Within rev-vdW-DF2//r²SCAN+rVV10, tBuNH2 adsorbed on bare monoclinic HfO2(-111) (molecular adsorbate, areal density 0.76 nm⁻²) is found to have an adsorption energy (negative if bound) of -1.53 eV.